Computed values

Q: What does r2SCAN give for Ga5Pt2Ba [Immm] (remark: metallic, and in good metals electrons carry most of the heat)?
A: The bulk over shear modulus is 1.73, the longitudinal sound speed is 3.74 km/s, the transverse sound speed is 2.14 km/s, the mean sound speed is 2.37 km/s, the Debye temperature is 261 K and the minimum lattice thermal conductivity is 0.61 W/(m K).

Task: estimate the r2SCAN result for Be17Ti2 [P63/mmc] (remark: metallic, and in good metals electrons carry most of the heat).
Answer: bulk over shear modulus 0.83, longitudinal sound speed 11.7 km/s, transverse sound speed 7.96 km/s, mean sound speed 8.68 km/s, Debye temperature 1253 K and minimum lattice thermal conductivity 3.6 W/(m K)

Task: estimate the r2SCAN result for RhFe2Hf3 [P4/mmm] (remark: metallic, and in good metals electrons carry most of the heat).
Answer: bulk over shear modulus 2.30, longitudinal sound speed 4.53 km/s, transverse sound speed 2.37 km/s, mean sound speed 2.66 km/s, Debye temperature 313 K and minimum lattice thermal conductivity 0.81 W/(m K)

Q: What does r2SCAN give for Pt3B [P2221] (remark: metallic, and in good metals electrons carry most of the heat)?
A: The bulk over shear modulus is 3.91, the longitudinal sound speed is 4.31 km/s, the transverse sound speed is 1.88 km/s, the mean sound speed is 2.12 km/s, the Debye temperature is 264 K and the minimum lattice thermal conductivity is 0.78 W/(m K).